1. PbHgCu2S2Te2 [Fmm2, orthorhombic]: HSE06 density of states within about 0.2 eV of the Fermi level 0.076 states/eV per atom